Calculations on neutral interstitial silver ($\mathrm{Ag_{i}}$) in Mg$_2$Au$_9$Ag (space group #123) (relative to the pure elements, supercell of 48 atoms) with r²SCAN+SOC (remark: doubtful: it includes the strain energy of another functional's geometry) yield a formation energy of 3.15 eV. Calculations on a neutral S vacancy (next to 2 Hf and 1 Sn) in SnHf2MoS8 (space group C2/m) (24-atom cell) with r2SCAN yield a mean density of states in a window of roughly ±0.4 eV centred on E$_F$ of 0.370 states/eV per atom. Calculations on OsTlO$_3$ (space group #148) with PBEsol yield a lowest Γ-point phonon frequency excluding acoustic modes (imaginary reported as negative) of 59.70 cm⁻¹. Calculations on antimony at the tellurium position ($\mathrm{Sb_{Te}}$) (site 3 of 3) in ordered W$_{0.5}$Mo$_{0.5}$S$_{1.25}$Te$_{0.75}$ (space group #156) (1 of 9 replaced) with HSE06 (remark: doubtful) yield a total magnetization of the cell of 0.500 μB and a maximum spin magnetic moment on a single atom of 0.060 μB. With AM05, we obtain for zinc at the indium position ($\mathrm{Zn_{In}}$) (site 2 of 3) in PtIn$_5$ (space group #69) (1 of 20 replaced) (remark: doubtful: it includes the strain energy of another functional's geometry) a substitutional energy of 0.19 eV. Calculations on the SnZnO$_2$(001) surface (space group #2) (t$_{film}$ = 22.2 Å) with PBEsol yield an average nearest-neighbor distance of 1.996 Å, an extent of the slab's atomic coordinates along the surface normal of 21.58 Å and a minimum interatomic distance of 1.909 Å. With r2SCAN, we obtain for neutral interstitial palladium ($\mathrm{Pd_{i}}$) in PtPd$_3$In$_4$ (space group #146) (relative to the pure elements, supercell of 32 atoms) a formation energy of 2.10 eV. With r2SCAN, we obtain for the V$_2$MoMn(110) surface (space group #225) (t$_{film}$ = 8.3 Å) a work function Φ of 4.71 eV. Calculations on Au$_7$In$_6$Sb$_2$ (space group #164) with PBEsol yield a calculated band gap of 0.00 eV. With HSE06, we obtain for the ordered Si$_{0.5}$Sn$_{0.5}$(100) surface (space group #5) (H-terminated 8.5 Å slab) an ionization potential (IP) of 5.28 eV. Calculations on neutral interstitial neon ($\mathrm{Ne_{i}}$) in Ag$_2$ZnSnS$_2$Te$_2$ (space group #42) (relative to the pure elements, supercell of 32 atoms) with N12 (remark: doubtful: it includes the strain energy of another functional's geometry) yield a formation energy of 0.96 eV. With PBEsol+D3(BJ), we obtain for a neutral tellurium vacancy ($\mathrm{V_{Te}}$) (site 4 of 4) in CdZn$_6$Se$_3$Te$_4$ (space group #160) (supercell size: 42 atoms) a calculated occupied-unoccupied gap of 0.019 eV. Calculations on Hf$_3$TaPt$_4$Si$_4$ (space group #6) with r2SCAN yield a Hf–neighbour distance averaged over the 15 closest atoms of 3.020 Å and a Ta–neighbour distance averaged over the 15 closest atoms of 3.006 Å. Calculations on a neutral sulfur antisite on the manganese site ($\mathrm{S_{Mn}}$) in BaLaMn$_2$S$_5$ (space group #123) (supercell size: 36 atoms) with HSEsol (remark: not the ground state) yield a total magnetization of the cell of 27 μB and a maximum spin magnetic moment on a single atom of 4.179 μB. Calculations on neutral interstitial hydrogen ($\mathrm{H_{i}}$) in CdZn$_6$S$_7$ (space group #160) (supercell size: 42 atoms) with r2SCAN yield a largest host-atom relaxation distance of 0.509 Å. With rVV10, we obtain for a neutral Mo vacancy in TiMo2TaS8 (space group P-6m2) (36-atom cell, from the pure elements) a formation energy of 5.40 eV.